Calculated properties

Crystal & Symmetry & Theory & Result \\
\hline
orthorhombic Rb₅RuO₄F₂ & Amm2 & HSE06 & theoretical smallest direct gap 1.89 eV \\
triclinic MgIn₂VO₆ & P1 & r2SCAN+U & stiffness matrix element C11 309 GPa; stiffness matrix element C12 144 GPa; stiffness matrix element C13 95.0 GPa; stiffness matrix element C22 274 GPa; stiffness matrix element C23 89.4 GPa; stiffness matrix element C33 220 GPa \\
triclinic C₁₆H₁₀F₆N₂O₂Pd & P1̄ & r2SCAN+rVV10 & E_form -0.47 eV/atom \\
hexagonal ScCu₃Al₂ & P6₃/mmc & r2SCAN & modulus of the aluminum nuclear quadrupole coupling e²Qq/h 3.64 MHz; maximum aluminum nuclear quadrupole resonance (NQR) frequency 1.09 MHz \\
AgOsCl2F6 & Cmmm & r2SCAN+rVV10 & average Bader charge of Ag 0.87 e; average Bader charge of Os 2.75 e; average Bader charge of Cl 0.03 e; average Bader charge of F -0.61 e \\
CaVO3 & C2/c & r2SCAN+U & electron effective mass along [010] 0.42 m_0; effective electron mass in the c direction 0.43 m_0 \\
RbKPbF6 & P-31c & HSE06 & theoretical electronic band gap 5.87 eV \\
tetragonal TaAuZn & P4/nmm & r2SCAN & theoretical band gap with SOC 0.00 eV \\